First-principles data

We ran HISS on S_O near the interface of monolayer MoS₂ capped with amorphous HfO₂ (1.4 Å into the amorphous HfO2 from interface 2, at a site bonded to 3 Hf, Fermi level at the VBM of monolayer MoS2, against orthorhombic S8 and O2 molecules) (remark: one site in one model; includes a wider rearrangement of the stack; not checked against measurements) and found that its E_form(q = +2) is -1.38 eV, its E_form(q = +1) is 1.56 eV and its E_form(q = 0) is 2.39 eV.
We ran HSE06 (relaxed in HSE06) on the Cl-for-O substitution in amorphous Ga-Zn oxide with 1 Ga to every 1 Zn (at an O site originally bonded to Ga at 1.84 Å, Ga at 1.86 Å, Zn at 1.94 Å, Fermi level at the conduction band minimum, against ½Cl2 and ½O2) (remark: a learned potential made the glass; not checked against measurements; one site in one model; includes a lasting rearrangement of the glass) and found that its E_form, charge state +1 is 2.50 eV.
We ran r²SCAN+rVV10//rev-vdW-DF2 on CH₂C(CH₂)NH(ads) on NiAl(100) with Al termination (remark: the same calculation in rev-vdW-DF2 missed its lab check) and found that its ΔE_f (vs. CH₄(g), NH₃(g), H₂(g)) is 1.01 eV.
When TaI₂ on the Al-terminated (110) surface of Al₃Ta precovered with 9.3 C/nm² (1.4 nm² cell) is calculated with RPBE//rev-vdW-DF2 (remark: the same calculation in rev-vdW-DF2 missed its lab check on clean surfaces; the surface itself rearranges; the layer rearranges into a lower form than its reference; a pose with a barely broken bond is lower; an adsorbed state may be short-lived; the layer has a lower arrangement that the search missed; the search may have missed a lower arrangement of the layer; may include a further rebuilding of the surface), the ΔE_f (vs. Ta(s), HI(g), H₂(g)) is -3.63 eV.
When vacant O site near the boundary between non-crystalline HfO₂ and non-crystalline Al₂O₃ (4.1 Å into the amorphous Al2O3 from interface 1, at a site bonded to 3 Al, Fermi level at the VBM of amorphous HfO2, against O2 molecules) is calculated with HISS (remark: one site in one model; not converged with the cell's size; not checked against measurements), the E_form(q = +1) is 2.86 eV.
When interstitial H near the interface of amorphous SiO2 on β-Ga2O3(010) (3.4 Å into the amorphous SiO2 from interface 1, bonded to 1 O at charge +1, bonded to 1 Si at charge -1, Fermi level at the VBM of β-Ga2O3, against H2 molecules) is calculated with r2SCAN (remark: one site in one model; not checked against measurements), the E_form(q = 0) is 2.26 eV.
When interstitial hydrogen close to the interface between HfO₂ and GaAs(110) (0.0 Å into the GaAs from interface 2, the lower (110) face of GaAs against HfO2, bonded to 1 H at charge +1, bonded to 1 Hf at charge -1, Fermi level at the VBM of GaAs, against H2 molecules) is calculated with HISS (remark: one site in one model; not checked against measurements), the E_form(q = -1) is 1.80 eV.
We ran r²SCAN+rVV10//rev-vdW-DF2 on CH on nitrogen-covered, Al-terminated θ-CuAl₂(001) (N coverage 5.5 nm⁻²) (1.46 nm² cell) (remark: the same calculation in rev-vdW-DF2 missed its lab check on clean surfaces; the surface itself rearranges) and found that its formation energy with CH₄(g) and H₂(g) as reference states is 0.73 eV and its ΔE_ads relative to the clean surface (positive = weaker adsorption) is -0.07 eV.
We ran DD-PBE0 on interstitial H in amorphous In-Y-O with an In/Y atomic ratio of 5/1 (mean over sites, Fermi level at the conduction band minimum, against ½H2) (remark: a learned potential made the glass; not checked against measurements) and found that its E_form, charge state +1 is -0.43 eV and its defect formation energy ΔE_f(q = -1) with q = -1 limited to hydride geometries is 0.80 eV.
When substitutional nitrogen (N_O) near the interface in an amorphous HfO₂-on-InGaZn₄O₇ stack, both layers amorphous (0.7 Å into the amorphous HfO2 from interface 2, at a site bonded to 3 Hf, Fermi level at the VBM of amorphous InGaZn4O7, against N2 molecules and O2 molecules) is calculated with r2SCAN (remark: one site in one model; includes a wider rearrangement of the stack; not converged with the cell's size; its depth differs with its charge; not checked against measurements), the E_form(q = +5) is -1.42 eV and the E_form(q = +3) is 1.39 eV.
When the CH₃CH₂CH₂CH₂ adsorbate on Rh(100) is calculated with r²SCAN+rVV10//rev-vdW-DF2 (remark: the same calculation in rev-vdW-DF2 missed its lab check), the formation energy with CH₄(g) and H₂(g) as reference states is 1.97 eV.
When an O vacancy in the near-interface region of amorphous HfO₂ on a single WS₂ layer (2.2 Å into the amorphous HfO2 from interface 2, at a site bonded to 3 Hf, Fermi level at the VBM of monolayer WS2, against O2 molecules) is calculated with HISS (remark: one site in one model; a lower structure may be missing; not checked against measurements), the E_form(q = +2) is -0.10 eV.
We ran HSE06 on O interstitial near the m-HfO₂(001)/a-SiO₂ interface (5.5 Å into the amorphous SiO2 from interface 1, bonded to 1 O at charge +2, bonded to 2 Si at charge -2, Fermi level at the VBM of monoclinic HfO2, against O2 molecules) (remark: one site in one model; its depth differs with its charge; not checked against measurements) and found that its E_form(q = +1) is -0.52 eV.
We ran HISS on near-interfacial oxygen vacancy in the Al₂SiO₅/GaN(0001) system (4.8 Å into the amorphous Al2SiO5 from interface 2, the N face, (000-1), of GaN against Al2SiO5, at a site bonded to 3 Al, Fermi level at the VBM of GaN, against O2 molecules) (remark: one site in one model; includes a wider rearrangement of the stack; not converged with the cell's size; a lower structure may be missing; not checked against measurements) and found that its E_form(q = +2) is -2.22 eV.
When CCHCC(ads) on HfSi(210) (Si-term., b < c < a) is calculated with optB88-vdW//rev-vdW-DF2 (remark: the same calculation in rev-vdW-DF2 missed its lab check), the formation energy with CH₄(g) and H₂(g) as reference states is 5.86 eV.
When atomic H on mixed-terminated (Al/Rh) RhAl(110) precovered with 15.8 Al/nm² (1.01 nm² cell) is calculated with RPBE//rev-vdW-DF2 (remark: the same calculation in rev-vdW-DF2 missed its lab check on clean surfaces; the surface itself rearranges), the formation energy referenced to gas-phase H₂ is -0.07 eV and the ΔE_ads relative to the clean surface (positive = weaker adsorption) is 0.29 eV.
We ran r²SCAN+rVV10//rev-vdW-DF2 on NiCl on the Si-terminated (111) surface of NiSi₂ precovered with 7.8 H/nm² (1.15 nm² cell) (remark: the same calculation in rev-vdW-DF2 missed its lab check on clean surfaces; an adsorbed state may be short-lived) and found that its ΔE_f (vs. Ni(s), HCl(g), H₂(g)) is -0.43 eV and its ΔE_ads relative to the clean surface (positive = weaker adsorption) is 0.99 eV.
We ran RPBE//rev-vdW-DF2 on the CHC adsorbate on Ir(100) (remark: the same calculation in rev-vdW-DF2 missed its lab check) and found that its formation energy with CH₄(g) and H₂(g) as reference states is 2.34 eV.
We ran DD-PBE0 on interstitial Cl in amorphous In-Ga-O with an In/Ga atomic ratio of 1/2 (at a site where it rests at charge -1 as a chloride ion, with Cl bonded to In at 2.56 Å, In at 2.56 Å, In at 2.73 Å, Fermi level at the conduction band minimum, against ½Cl2) (remark: a learned potential made the glass; not checked against measurements; one site in one model; includes a lasting rearrangement of the glass) and found that its E_form, charge state -1 is -0.99 eV.
When HCO adsorbed on Ru(0001) precovered with 1.9 chd per nm² (1.59 nm² cell, chd: 1,3-cyclohexadiene) is calculated with RPBE//rev-vdW-DF2 (remark: the same calculation in rev-vdW-DF2 missed its lab check on clean surfaces; an adsorbed state may be short-lived), the ΔE_f (vs. CH₄(g), H₂O(g), H₂(g)) is 1.90 eV.
When an O vacancy near the interface of monoclinic ZrO2(001) on amorphous SiO2 (0.5 Å into the monoclinic ZrO2 from interface 2, at a site bonded to 1 Si + 2 Zr, Fermi level at the VBM of monoclinic ZrO2, against O2 molecules) is calculated with HSE06 (remark: one site in one model; not checked against measurements), the E_form(q = +1) is 2.32 eV and the E_form(q = 0) is 5.73 eV.
We ran RPBE//rev-vdW-DF2 on Al(CH3)F adsorbed on Pt(111) (remark: the same calculation in rev-vdW-DF2 missed its lab check; a bond is so stretched that an adsorbate may be little more than its pieces; some starts fell apart, so it may be short-lived) and found that its formation energy referenced to solid Al and gas-phase CH₄, HF and H₂ is -2.23 eV.
When N on O's site near the interface of SiO2 on the polar faces of GaN (2.6 Å into the amorphous SiO2 from interface 2, the N face, (000-1), of GaN against SiO2, at a site bonded to 2 Si, Fermi level at the VBM of GaN, against N2 molecules and O2 molecules) is calculated with r2SCAN (remark: one site in one model; not checked against measurements), the E_form(q = +1) is 4.42 eV, the E_form(q = 0) is 4.94 eV and the E_form(q = -1) is 6.54 eV.
When Ti(CH3CH(CH3)O)2 adsorbed on Si/Ti-terminated C54-TiSi2(131) (axes a < b < c) is calculated with r²SCAN+rVV10//rev-vdW-DF2 (remark: the same calculation in rev-vdW-DF2 missed its lab check), the formation energy referenced to solid Ti and gas-phase CH₄, H₂O and H₂ is -0.81 eV.